Calculated properties

| crystal | system | functional | remark | E$_{f}$ (q = +1) [eV] | E$_{f}$ (q = -1) [eV] |
|---|---|---|---|---|---|
| nitrogen substituting for oxygen in amorphous InGaZnO$_{4}$ with a low density of 5.24 g/cm³ | O site, originally CN = 3 with r(O–Ga) = 1.82, 1.89 Å and r(O–Zn) = 2.03 Å, E$_{C}$ − E$_{F}$ = 0, w.r.t. ½N$_{2}$ and ½O$_{2}$ | DFT-HSE06 | a learned potential made the glass; not checked against measurements, and a related check on crystals missed; one site in one model | 6.16 | 3.85 |